First-principles data

HSE06+D3 gives C7H6FN3O4S2 [P1] (+2.4% biaxial strain in the (001) plane) a calculated direct gap E_g,dir of 4.743 eV.
WC predicts that Mg2Zn2STe3 [R3m, no. 160] has a volume per atom of 28 Å³ per atom.